Y2Ti3Si4 (P21/c), (010) surface, ending in half a plane of Ti over Si
functional: r²SCAN
workfunction: 3.87 eV

lithium niobate-type zinc metagermanate, antimony-on-germanium substitution, in the growth environment that most promotes this defect
functional: r²SCAN with HSE06 band edges
formation energy (EF = Eg/2): -0.74 eV